First-principles data

Compound; Space group; Functional; E_form [eV per atom]
Cu15Hg8ReS8Si8Te24; P1, no. 1; r2SCAN+rVV10; -0.14
Ni6Si5Y3; Immm, no. 71; r2SCAN; -0.73